Simulation summary

According to HSE06 hybrid DFT, Fr₂(OH)Br (space group P2₁/m) has a calculated band gap of 4.34 eV. According to r2SCAN meta-GGA, Ba₂GaNbO₆ (space group R3̄m) has an in-plane (ab) hole effective mass of 2.9 mₑ and an effective hole mass along the crystallographic c axis of 5.1 mₑ. At the r2SCAN meta-GGA level, Sc4Ga3Al (space group Pmm2) shows a mean Bader charge on scandium atoms of 1.48 e, a mean Bader charge on gallium atoms of -1.74 e and a mean Bader charge on aluminum atoms of -0.71 e. According to r2SCAN+rVV10, RbNaPa₂S₅ (space group I4/mcm) has a mean energy of the filled sulfur 3p states measured from the Fermi level of -3.82 eV. According to r2SCAN meta-GGA, CuGaAl₄Se₈ (space group P4̄2m) has a mean atomic volume of 23.8 A^3/atom. At the r2SCAN meta-GGA level, CaAg₂P₂ (space group I4/mmm) shows a ρλ figure of merit along the worst transport axis of 35.0 ×10⁻¹⁶ Ω m². At the r2SCAN+rVV10 level, La₄InSb₂ (space group I4̄2d) shows a net magnetic moment μ of 0.09 μB per atom. At the r2SCAN meta-GGA level, K₃NaOs₂O₈ (space group P3̄m1) shows a paramagnetic Curie temperature θp of -39 K. According to r2SCAN meta-GGA, GaZr4N3 (space group P63/mmc) (remark: metallic, and in good metals electrons carry most of the heat) has a bulk modulus divided by modulus of rigidity of 1.62, a longitudinal sound velocity vL of 7.09 km s⁻¹, a transverse sound velocity of 4.13 km s⁻¹, a Debye sound velocity vD of 4.58 km s⁻¹, a Debye temperature (ΘD) of 565 K and a theoretical minimum κL of 1.5 W/m-K. At the r2SCAN+U+rVV10 level, Ti₇Br₁₆ (space group P2₁/c) shows a spin splitting between the valence band edges of 0.20 eV and a spin splitting between the conduction band edges of 1.16 eV. At the r2SCAN meta-GGA level, SrCu3Ru4O12 (space group Im-3) shows a Curie transition temperature of 317 K, a TMF of 491 K, a paramagnetic Curie temperature θp of 173 K and an energy width of the spin-wave spectrum of 409 meV. According to r2SCAN+rVV10, TlPuS₂ (space group R3̄m) has a me* (DOS) of 19 mₑ, an effective density of states in the conduction band at 300 K of 2.2e+21 per cm³, an energy difference from the first conduction band to the next with the same spin of 0.00 eV, a hole eff. mass of 0.78 mₑ, a density of states effective mass of holes of 1.3 mₑ and an effective density of states in the valence band at 300 K of 3.7e+19 per cm³.